Simulation summary

According to r2SCAN meta-GGA, Li3Y3SnS8 [R-3m] has a shortest Sn–S distance of 2.59 angstrom, a shortest Li–S distance of 2.69 angstrom and a shortest Y–S distance of 2.71 angstrom. According to r2SCAN meta-GGA, thallium strontium gallium fluoride (TlSrGaF6) [P312] has a m*_DOS (electrons) of 1.1 m0, an effective conduction band density of states (300 K) of 3.1e+19 cm^-3, an energy separation to the next conduction band of 1.19 eV, a hole mass of 1.6 m0, a m*_DOS,h of 2.4 m0 and an effective valence band density of states (300 K) of 9.4e+19 cm^-3.